First-principles data

a single Mo adatom on Al(111) with Pb in a quarter of its top layer | transition-state theory on RPBE (remark: not checked against measurements; the adatom is metastable, as it's lower once it enters or rearranges the surface; functionals disagree on its spin; the added element's arrangement is assumed; the prefactor is assumed, and may be tenfold off) | rate per path of hopping in the easiest direction (25 °C) 1.4 s⁻¹ | rate per path of hopping in the easiest direction (100 °C) 600 s⁻¹ | rate per path of hopping in the easiest direction (250 °C) 660000 s⁻¹ | rate per path of hopping in the easiest direction (400 °C) 3.5e+07 s⁻¹
a-InGaZnO (In:Ga:Zn = 1:2:1), O atom (bonded to 2 Ga and 2 Zn; 3.23 Å from the defect) at an O vacancy holding one H (charge -1; as H on metal; the missing O was bonded to 2 Ga and 1 Zn; nearest metals Ga at 1.4 Å, Ga at 2.1 Å, Zn at 2.6 Å, Ga at 2.9 Å and Ga at 3.1 Å) | r2SCAN meta-GGA (remark: not checked against measurements; a learned potential made the glass; it may ionize in a larger cell; metals trap two of the electrons, and in HSE06 such forms are almost never as stable as charge +1; without the cell's charged background, about 0.2 eV higher per unit of positive charge; with the core hole its sign may differ) | initial-state O 1s binding-energy shift (relative to its element's mean in the defect-free film) -0.14 eV | initial-state O 1s binding-energy shift (relative to the same atom without the defect) -0.29 eV
HZO (P-1), Pd replacing Zr, ordered alloy | DD-RSH-CAM | zero phonon line (electron capture at charge -1) 3.52 eV | relaxation energy (electron capture at charge -1) 1.98 eV | mean phonon energy (electron capture at charge -1) 48 meV | classical barrier to nonradiative capture (electron capture at charge -1) 0.30 eV | emission peak if radiative (electron capture at charge -1) 1.54 eV | emission width at 300 K (electron capture at charge -1) 0.85 eV
polar orthorhombic (Pca21) HfO2 with N on 3.12% of the anion sites and H on 3.12% of the anion sites, stress-free, Hf32O60N2H2 cell, uniform polarization reversal with oxygen crossing the cation planes, through Pbcm | DFT-LDA (remark: the same calculation in r2SCAN+rVV10 missed its lab check; real films switch at far lower fields) | intrinsic coercive field from the path's steepest slope (forward) 20.4 MV/cm | intrinsic coercive field from the path's steepest slope (backward) 19.9 MV/cm
rutile titanium dioxide (P4_2/mnm), Ga-Ga pair (Ga_Ti–Ga_Ti), charge -2, atom: Ti with 6 O at 1.85 to 2.09 Å, 3.5 Å from the defect | r2SCAN ΔSCF (remark: such values missed their lab check, which had only other elements) | core-level Ti 2p binding-energy shift (relative to the perfect crystal) -0.11 eV | initial-state part of the Ti 2p shift (relative to the perfect crystal) -0.20 eV | final-state (screening) part of the Ti 2p shift (relative to the perfect crystal) 0.09 eV
the second intermediate in the aqueous cleavage of the Si-O bond of Si(OH)3-OH by HF with H3PO4, 3 further explicit waters, etchant at 1 mol/L, its parts already together, associative path; at this point: adduct | B3LYP-D4/C-PCM | Si-O distance (bond to the leaving group) 1.674 Å | angle between the new bond and the bond to the leaving group 93 degrees
pristine (001) facet of monoclinic-phase ZrO2, ordered monolayer of the phosphonic acid C10H6F17O3P (R-PO(OH)2 → RPO3H* + H*, R = 1H,1H,2H,2H-perfluorodecyl, H* on a surface anion), 1.86 molecules/nm², 1 per cell | rev-vdW-DF2 (remark: not checked against measurements; the surface may rebuild to a lower form; protons moved, so the layer isn't quite the equation's product; includes a rearrangement of the surface; the reference surface relaxed to a lower form) | reaction energy per molecule (from the uncoated surface and the gas, negative if favourable) -4.60 eV | reaction energy per area (from the uncoated surface and the gas, negative if favourable) -8.6 eV/nm²
hydroxylated m-HfO2(-111) with 2.3 terminal and 2.3 bridging OH per nm², reaction O-H* + SiBr4 → O-SiBr3* + HBr (first ligand exchange), simulation box cross-sectional area: 1.31 nm2 | r2SCAN+rVV10 (remark: other bonds change too) | length of the new Si-O bond in the product 1.59 Å
amorphous CaMgSi2O6, one H2 molecule, at one cell's lowest site, centred 2.4 Å from the nearest atom of the undisturbed glass, closest contact H to O 2.18 Å | r2SCAN on r2SCAN+rVV10 geometries (remark: not checked against measurements; a learned potential made the glass) | solution energy (from the free gas, negative if bound) 0.11 eV
amorphous TiSi2O6, one CO molecule | r2SCAN+rVV10 (remark: not checked against measurements; a learned potential made the glass) | barrier to permeation (highest point of the easiest path through the glass, relative to the free gas, median over 5 cells) 0.92 eV | barrier to permeation with zero-point energy (highest point of the easiest path through the glass, relative to the free gas, median over 5 cells) 0.98 eV
polar orthorhombic (Pca21) HfO2 with Ca on 3.12% of the cation sites, compensating vacancies on 1.56% of the O sites and uncompensated vacancies on 3.12% of the O sites, stress-free, one quasi-random Hf31CaO61 cell, uniform polarization reversal with the polar and spacer layers swapping roles | HSE06 on r2SCAN+rVV10 geometries | theoretical band gap (at the transition state) 2.3 eV
Nb adatom on a freestanding 2H-WS2 monolayer | rev-vdW-DF2 (remark: the same atoms are lower as another defect; not checked against measurements) | binding energy of the free neutral atom to the sheet (positive if bound) 2.44 eV
α-arsenic triselenide, Cr at an interstitial site | DD-RSH-CAM (remark: a lower state may be missing; the guest may have taken a host atom's site; a further charge may be stable; this method missed its lab check) | lowest stable charge -2 e
Si(100)-(2×1), with one F on each dimer atom, one impact of a neutral 15 eV Ar atom, incident along the normal, aimed at a point 0.1 Å from the middle of the widest gap between the top atoms, on a line that passes 1.89 Å from Si 1.2 Å below the top and 0.15 Å from Si 2.5 Å below the top, slab at 0 K, depths below the host's highest atom, negative above it | r2SCAN molecular dynamics (remark: one trajectory, not a mean) | distance from the projectile to its nearest atom (at 49.1 fs) 2.06 Å | distance from the projectile to its nearest atom (at 53.9 fs) 1.90 Å | distance from the projectile to its nearest atom (at 155.6 fs) 3.00 Å | distance from the projectile to its nearest atom (at 281.6 fs) 2.43 Å | distance from the projectile to its nearest atom (at 386.6 fs) 3.59 Å | distance from the projectile to its nearest atom (at 476.6 fs) 3.62 Å
gaseous boron trichloride (BCl3), Cl atom (bonded to B; one of 3 alike), isolated-molecule calculation | CCSD(T) with a fixed core hole on r2SCAN+rVV10 geometries | core-level Cl 2p3/2 binding-energy shift (relative to Cl bonded to H in gaseous HCl) -0.43 eV
boron phosphide (F-43m), fully relaxed (111)[1-10] shear deformation | DFT (PBEsol) (remark: not checked against measurements) | engineering shear strain at the peak stress 35 %